Computed values

barium strontium oxide BaSr<sub>3</sub>O<sub>4</sub> in Pm-3m, cubic, +1% biaxial strain in the (001) plane / HSE06+BSE / n<sub>BSE</sub>(589 nm) 2.012
magnesium zinc oxide MgZnO<sub>2</sub> in P3m1, trigonal, +3% uniaxial strain along [0001] / HSE06+BSE / n<sub>BSE</sub>(589 nm) 1.974